First-principles data

compound; space group; case; theory; remark; dNN(Pb) at the dislocation core, q = 0 [angstrom]; Löwdin charge on Pb at the dislocation core in charge state 0 [e]; core-centre distance of the minimum-energy site, charge 0 [angstrom]; ΔV/V (Voronoi) of its most favorable site in the clean core (q = 0) [%]
Si; Fd-3m, No. 227; lead impurity on a silicon site at a pure-edge Lomer dislocation, Burgers vector 1/2⟨110⟩, line along ⟨110⟩, glide plane (001), core structure: 5/7 ring, one defect per 15.4 Å of line; DFT-r2SCAN; the crystal between the cell's cores is strongly sheared; 2.67; 0.08; 3.0; 20.7